{"formula": "K2Ca2Si2O7", "sg": "P63/mcm", "xc": "a fit to the RPA's screening (on r²SCAN's bands)", "screening wave vector [Å⁻¹]": 1.36}
{"formula": "MoSi2-type Au2Al", "xc": "r²SCAN", "atomic volume [Å^3/atom]": 16.4}
{"formula": "LaI2F", "sg": "P6_3/mmc", "xc": "r²SCAN+rVV10", "density [g/cc]": 5.49, "energy relative to competing phases [meV atom⁻¹]": -12, "cohesive energy [eV atom⁻¹]": 4.73}
{"formula": "Tb3AuO6", "sg": "P-1", "xc": "HSE06", "remark": "4f levels left out", "calculated minimum direct energy gap [eV]": 3.57, "calculated band gap with SOC [eV]": 3.49}
{"formula": "Gd4Ga2O9", "sg": "P21/c", "xc": "HSE06", "calculated electronic band gap [eV]": 5.22}
{"formula": "Tm2TiO5", "sg": "Pnma", "xc": "the free ion's multiplets", "free-ion μ_eff of the f ion at 300 K [Bohr magnetons]": 7.6}
{"formula": "PtGaSn", "sg": "F-43m", "xc": "r²SCAN", "net magnetic moment μ [μB per atom]": 0.00}
{"formula": "Ni3(PO4)2", "sg": "Cmce", "xc": "r²SCAN+U", "remark": "the magnetic order is undecided", "net magnetic moment μ [μB per atom]": 0.15}
{"formula": "Tl2CdSnTe4", "sg": "I-42m", "xc": "HSE06 with spin-orbit coupling where it matters, at 300 K", "m*_DOS,h (HSE06) [m₀]": 0.50}
{"formula": "BaSrHfSnO6", "sg": "F-43m", "xc": "r²SCAN", "self-trapped electron level depth [eV]": 1.83, "electron self-trapping energy [eV]": 0.41, "energy gain from electron self-localization on a metal or metalloid atom [eV]": 0.41}
{"formula": "TiNbIr2", "sg": "P4/mmm", "case": "(102) surface", "xc": "r²SCAN", "specific surface energy [J m-2]": 2.19}
{"formula": "Ta2Mn3Ru", "sg": "P6_3/mmc", "case": "(11-22) surface", "xc": "r²SCAN", "specific surface energy [J m-2]": 2.60}
{"formula": "Zr6ON5", "sg": "Cmc2_1", "xc": "r²SCAN", "density [g/cc]": 7.25, "cohesive energy [eV atom⁻¹]": 7.14, "density of states at the Fermi energy [per eV per atom]": 0.334}
{"formula": "Sc3VO6", "sg": "Ia-3", "xc": "r²SCAN", "remark": "the magnetic order is undecided", "net magnetic moment μ [μB per atom]": 0.00}
{"formula": "Fe4Ag", "sg": "Fmmm", "xc": "r²SCAN", "formation enthalpy [eV atom⁻¹]": 0.16}
{"formula": "SrAgP", "sg": "P6_3/mmc", "case": "temperature: 300, doping: 20", "xc": "scattering in proportion to the density of states in r²SCAN with spin-orbit coupling", "thermopower at 300 K for electron doping of 10²⁰ cm⁻³ in the DOS scattering model [μV K⁻¹]": -7, "thermoelectric power for 10²⁰ holes/cm³ at 300 K in the DOS scattering model [μV K⁻¹]": 29}
{"formula": "Sc3SnC", "sg": "Pm-3m", "xc": "r²SCAN", "net magnetic moment μ [μB per atom]": 0.00}
{"formula": "GaAlSb2", "sg": "I-42d", "xc": "r²SCAN", "density [g/cc]": 4.84, "energy relative to competing phases [meV atom⁻¹]": 3, "cohesive energy [eV atom⁻¹]": 3.13}
{"formula": "La2Ru3Ga9", "sg": "Cmcm", "xc": "r²SCAN", "shear modulus [GPa]": 51, "Young's modulus of elasticity [GPa]": 133}
{"formula": "BaMn2O3", "sg": "Immm", "xc": "r²SCAN", "elongation of the equilibrium crystal habit": 1.04, "flatness of the Wulff construction": 1.14, "percentage of total facet area from the dominant form in the equilibrium morphology [%]": 43, "mean surface energy of the equilibrium morphology [J m-2]": 0.86, "5 nm particle formation energy [eV atom⁻¹]": -2.149, "degree of sphericity of the equilibrium crystal habit": 0.95}
{"formula": "nickel(II) hexachlorostannate(IV)", "sg": "P-31c", "xc": "r²SCAN+rVV10", "density [g/cc]": 3.41, "energy relative to competing phases [meV atom⁻¹]": -34, "cohesive energy [eV atom⁻¹]": 3.23}
{"formula": "CuTl2As", "sg": "R3m", "xc": "r²SCAN", "shear modulus [GPa]": 12, "Young's modulus of elasticity [GPa]": 30}
{"formula": "Sc3Zn3N", "sg": "Fd-3m", "xc": "r²SCAN", "formation enthalpy [eV atom⁻¹]": -0.92}
{"formula": "Ga27As25N2", "sg": "P1", "case": "neutral V_Ga center, gallium chemical potential at its upper limit", "xc": "r²SCAN", "E_form [eV]": 2.97}
{"formula": "Rb3CuSe2", "sg": "R-3c", "xc": "r²SCAN+rVV10", "shear modulus [GPa]": 6, "Young's modulus of elasticity [GPa]": 16}
{"formula": "magnesium aluminium oxide spinel", "sg": "Fd-3m", "xc": "r²SCAN", "net magnetic moment μ [μB per atom]": 0.00}
{"formula": "Hf2NiAl3", "sg": "R-3m", "case": "(11-23) surface", "xc": "r²SCAN", "specific surface energy [J m-2]": 2.03}
{"formula": "Zn8Al15MoO32", "sg": "R-3m", "xc": "r²SCANh", "density [g/cc]": 4.79, "energy relative to competing phases [meV atom⁻¹]": 16}
{"formula": "Ta5Ge3", "sg": "I4/mcm", "case": "(101) surface", "xc": "BEEF-vdW, on RPBE's structures", "energy of adsorption Ead of hydrogen at the BEEF-vdW level [eV]": -0.85}
{"formula": "delafossite LuAgO2", "sg": "R-3m", "xc": "HSE06", "calculated minimum direct energy gap [eV]": 4.38}
{"formula": "Cu4ZnAl5", "sg": "P-3m1", "case": "(10-10) surface", "xc": "r²SCAN", "specific surface energy [J m-2]": 1.27}
{"formula": "La2TeI2", "sg": "R-3m", "xc": "r²SCAN+D4", "K0 [GPa]": 19}